First-principles data

1. Hf<sub>3</sub>PtCu<sub>2</sub>Zn<sub>3</sub> [P31m], neutral antisite Pt on the Zn sublattice (Pt<sub>Zn</sub>), 27 atoms per supercell: r²SCAN+D3(BJ) average DOS within approximately ±0.4 eV of the Fermi level 0.639 states/eV per atom
2. La<sub>4</sub>AuBr<sub>5</sub> [C2/m]: r²SCAN+SOC (remark: doubtful: it includes the strain energy of another functional's geometry) E<sub>form</sub> -1.8 eV/atom